Within PET-OMat-S (machine-learned potential), MnAl in Pmma is found to have a formation enthalpy of -0.29 eV/atom. In experiments on MnAl (phase not stated), the formation enthalpy is -43.4 kJ/mol, or -0.225 eV/atom. An antimony atom occupying a silicon lattice site (Sb_Si) in W2Mo4C5Si in P3m1, trigonal (1 of 4 replaced) was studied in rVV10, where its average DOS within approximately ±0.4 eV of the Fermi level equals 0.378 states/eV per atom. Au5Ag2 in C2/c, monoclinic was studied in r²SCAN, where its atomic volume equals 17.5 Å³ per atom. A hafnium atom occupying a niobium lattice site (Hf_Nb) in Nb2Ge in I4/mcm, tetragonal (1 of 16 replaced) was studied in TM, where its average DOS within approximately ±0.4 eV of the Fermi level equals 0.701 states/eV per atom. Within MACE-MPA-0 (machine-learned potential), ordered Mg0.25Hg0.25Zn0.125Cd0.375S in Pm, monoclinic is found to have a shear sound speed (polycrystalline) of 1.870 km/s and a Debye temperature ΘD from the average sound velocity of 214.7 K. An aluminum atom occupying a germanium lattice site (Al_Ge) (4-fold site) in Sr2ScIr4Ge3 in P-4m2, tetragonal (1 of 12 replaced) was studied in r²SCAN, where its average DOS within approximately ±0.4 eV of the Fermi level equals 0.381 states/eV per atom. A tin atom occupying a germanium lattice site (Sn_Ge) in Ni5GeSi in P4/mmm, tetragonal (1 of 4 replaced) was studied in GGA-PBEsol, where its substitution energy equals 0.48 eV. Within HSE06+D3(BJ), a vanadium atom occupying a tin lattice site (site 2 of 2) in ordered Sn0.8Ge0.2Se2 in P-3m1, trigonal (1 of 12 replaced) (remark: doubtful: it includes the strain energy of another functional's geometry) is found to have a substitution energy of -0.08 eV. Within r²SCAN, Ta2Re3W2 in Cm, monoclinic is found to have a ρ of 19.22 g/cc, an average nearest-neighbor distance ⟨dNN⟩ of 2.718 angstrom, a unit-cell edge length a of 9.528 angstrom, a b lattice parameter of 4.453 angstrom, a unit-cell edge length c of 5.274 angstrom and an interaxial angle β in the conventional cell of 95.98 degrees. Within BEEF-vdW, a platinum atom occupying a copper lattice site (Pt_Cu) in Cu3SbS4 in P-43m, cubic (1 of 12 replaced) is found to have an average DOS within approximately ±0.4 eV of the Fermi level of 0.419 states/eV per atom. ordered Mo3Sb0.5As0.5 in Pm-3, cubic was studied in HSE12s, where its average DOS within approximately ±0.4 eV of the Fermi level equals 0.458 states/eV per atom. Within MS-B86bl, Pd2AgSn2(10-10) surface in P-3m1, trigonal (t_film = 3.9 Å) is found to have a work function φ of 4.32 eV.